Calculated properties

Formula; Space group; System; measured; Theory; Remark; Result
MoSnS4; -; sheet; -; r2SCAN meta-GGA; -; density of states N(E) averaged over approximately EF ± 0.2 eV 0.376 states/eV per atom
C2Ge3Si3Zr2; #44; -; -; DFT (PBE); -; density of states N(E) averaged over approximately EF ± 0.2 eV 0.391 states/eV per atom
CuO; P42/mmc; +0.75% biaxial strain in the (001) plane; -; r2SCAN meta-GGA; -; "density of states N(E) averaged over approximately EF ± 0.2 eV 0.546 states/eV per atom; average Fermi velocity 3.003 10⁵ m/s"
hcp silver; -; -; -; WC; -; "density of states N(E) averaged over approximately EF ± 0.2 eV 0.279 states/eV per atom; average Fermi velocity 13.37 10⁵ m/s"
paraelectric hexagonal MnO3Sc; -; -; MnO3Sc (hexagonal, P63cm): ordered moment 4 μB (for Mn, 4.2 K, approximate); DFT (PBE); -; "density of states N(E) averaged over approximately EF ± 0.2 eV 0.140 states/eV per atom; spin polarization around the Fermi energy -3.38 %; largest local magnetic moment (spin contribution) 3.762 Bohr magnetons"
AgAl2Cd4Ir; #160; pressure: 10 GPa; -; DFT (PBEsol); -; density of states N(E) averaged over approximately EF ± 0.2 eV 0.355 states/eV per atom
TiSe2; -; sheet; -; PBE+SOC; -; density of states N(E) averaged over approximately EF ± 0.2 eV 0.305 states/eV per atom
hexagonal dinickel silicide; -; pressure: 5 GPa; -; DFT (PBE); -; density of states N(E) averaged over approximately EF ± 0.2 eV 0.549 states/eV per atom
AgCdMg2; #225; pressure: 4 GPa; -; DFT (PBE); -; "density of states N(E) averaged over approximately EF ± 0.2 eV 0.256 states/eV per atom; average Fermi velocity 13.08 10⁵ m/s"
Si2TaZr; #59; -; -; DFT-LDA; -; density of states N(E) averaged over approximately EF ± 0.2 eV 0.429 states/eV per atom
zinc aluminum selenide (ZnAl2Se4); -; isolated sheet, fixed ZnAl2S4 cell; -; WC; -; density of states N(E) averaged over approximately EF ± 0.2 eV 0.187 states/eV per atom
chromium aluminum carbide MAX phase; -; pressure: 3 GPa; -; r2SCAN meta-GGA; -; density of states N(E) averaged over approximately EF ± 0.2 eV 0.710 states/eV per atom
CoHf2Pt2Si4; #44; fixed Hf2CoNi2Si4 cell; -; DFT (PBEsol); -; density of states N(E) averaged over approximately EF ± 0.2 eV 0.514 states/eV per atom
AsGa4N2P; #156; uniaxial [0001] strain of +2.25%; -; DFT-LDA; -; "density of states N(E) averaged over approximately EF ± 0.2 eV 0.088 states/eV per atom; ΔE vs. the undeformed cell 5.107 meV per atom; uniaxial stress (tension positive) 4.422 GPa"
LaN2Y; #123; fixed YLuN2 cell; -; DFT-LDA; -; "density of states N(E) averaged over approximately EF ± 0.2 eV 0.261 states/eV per atom; average Fermi velocity 4.251 10⁵ m/s"
Cu2IrGa; Fm-3m; at 15 GPa; -; DFT-LDA; -; "density of states N(E) averaged over approximately EF ± 0.2 eV 0.420 states/eV per atom; average Fermi velocity 7.167 10⁵ m/s"
Cu4Zn; #187; strained +3.6% in shear between [0001] and [11-20]; -; vdW-DF-cx; -; density of states N(E) averaged over approximately EF ± 0.2 eV 0.295 states/eV per atom
Ti4HfCN4; R3m; -; -; DFT-LDA; -; density of states N(E) averaged over approximately EF ± 0.2 eV 0.357 states/eV per atom
MoReSe4; P-6m2; at 1 GPa; -; optB88-vdW; -; density of states N(E) averaged over approximately EF ± 0.2 eV 0.670 states/eV per atom
CCr3N3Ta; #156; -; -; WC; -; density of states N(E) averaged over approximately EF ± 0.2 eV 0.414 states/eV per atom
ordered Hf0.75Ti0.25N; #221; uniaxial [111] strain of +0.5%; -; r2SCAN meta-GGA; -; "density of states N(E) averaged over approximately EF ± 0.2 eV 0.376 states/eV per atom; ΔE vs. the undeformed cell 0.248 meV per atom; uniaxial stress (tension positive) 1.714 GPa"
Al2C2Cd3Ge3; #187; pressure: 3 GPa; -; WC; -; density of states N(E) averaged over approximately EF ± 0.2 eV 0.414 states/eV per atom
LiRuIn2; Fm-3m; +1.5% biaxial strain in the (110) plane; -; DFT (PBEsol); -; "density of states N(E) averaged over approximately EF ± 0.2 eV 0.502 states/eV per atom; average Fermi velocity 6.354 10⁵ m/s; ΔE vs. the undeformed cell 4.644 meV per atom; mean in-plane normal stress in the tension-positive convention 2.912 GPa"
In4N2PSb; #8; +2% (001) biaxial strain; -; r²SCAN+SOC; -; density of states N(E) averaged over approximately EF ± 0.2 eV 0.197 states/eV per atom
C2NiY; #38; -3% (001) biaxial strain; -; r2SCAN meta-GGA; -; "density of states N(E) averaged over approximately EF ± 0.2 eV 0.325 states/eV per atom; average Fermi velocity 3.554 10⁵ m/s; ΔE vs. the undeformed cell 21.77 meV per atom; mean in-plane normal stress in the tension-positive convention -9.942 GPa"
Ge3Ir2Ni2Si; #6; -; -; AM05; doubtful: the k-mesh, or the interpolation on it, may be too coarse; density of states N(E) averaged over approximately EF ± 0.2 eV 0.320 states/eV per atom
HfNb2Si4Ti; #6; -; -; r2SCAN meta-GGA; -; density of states N(E) averaged over approximately EF ± 0.2 eV 0.453 states/eV per atom
C2Si3; #160; -1.5% (0001) biaxial strain; -; rev-vdW-DF2; -; "density of states N(E) averaged over approximately EF ± 0.2 eV 0.157 states/eV per atom; ΔE vs. the undeformed cell 4.555 meV per atom; mean in-plane normal stress in the tension-positive convention -4.199 GPa"
InFeO3; Pm-3m; -; -; DFT (PBEsol); -; "density of states N(E) averaged over approximately EF ± 0.2 eV 0.440 states/eV per atom; spin polarization around the Fermi energy -51.25 %; largest local magnetic moment (spin contribution) 2.343 Bohr magnetons"
C4PbSi4Sn; #156; +2.4% (0001) biaxial strain; -; rev-vdW-DF2; -; "density of states N(E) averaged over approximately EF ± 0.2 eV 0.189 states/eV per atom; mean in-plane normal stress in the tension-positive convention 7.280 GPa"
Co2HfGa2; I4/mmm; -; -; DFT (PBEsol); -; density of states N(E) averaged over approximately EF ± 0.2 eV 0.541 states/eV per atom
GaInNSb; #25; -; -; DFT-LDA; -; "density of states N(E) averaged over approximately EF ± 0.2 eV 0.311 states/eV per atom; average Fermi velocity 6.983 10⁵ m/s"